* Hf2Zr2N3 (R3m, rhombohedral): GGA-PBEsol lattice constant a 3.185 Å, c 31.59 Å